First-principles data

Crystal; Case; Method; Remark; Index of refraction at λ = 420 nm (HSE06, if hν is below the direct bandgap); HSE06 birefringence at 420 nm (if below the direct band gap)
double perovskite Ba2ErSbO6; wavelength: 420; HSE06 with independent particles, at 420 nm; 4f levels left out; 1.956; 0.000